Computed values

Task: estimate the HLE17 result for the (11$\bar{2}$0) face of SrAlSiH in P3m1, No. 156 (film thickness 4.2 Å).
Answer: EA 3.58 eV

Q: What does DFT (r2SCAN) give for V$_4$MnAl in P4/mmm, No. 123?
A: The average DOS within approximately ±0.4 eV of the Fermi level is 1.075 states/eV per atom.

Task: estimate the AM05 result for the (101) surface of Ni3AuZn2 in P4/mmm (8.0 Å film).
Answer: average DOS within approximately ±0.2 eV of the Fermi level 0.675 states/eV per atom

Task: estimate the MACE-MPA-0+D3(BJ) (machine-learned potential) result for a neutral S vacancy defect (site 5 of 5) in Mg$_2$Zn$_4$S$_5$Se in Cm, No. 8 (36 atoms per supercell, pure elements as reference).
Answer: defect formation energy 4.03 eV

Q: What does PET-OMat-S (machine-learned potential) give for the (110) face of Mg$_2$Cr$_2$O$_7$ in C2/m, No. 12 (film thickness 4.9 Å)?
A: The E$_{surf}$ is 0.53 J/m2.

Task: estimate the DFT (r2SCAN) result for In5GaN3PAs2 in Cm.
Answer: volume per atom 20.2 Å³/atom

Q: What does DFT (PBEsol) give for CdHg$_6$SeS$_6$ in Imm2, No. 44?
A: The volume per atom is 25.7 Å³/atom.

Q: What does DFT (r2SCAN) give for a Si dopant on a N site in CuNO$_3$ (cuprous nitrate) in R$\bar{3}$c, No. 167 (1 in every 8 substituted)?
A: The cell spin magnetic moment is 1 μ_B and the largest local magnetic moment (spin contribution) is 0.178 μ_B.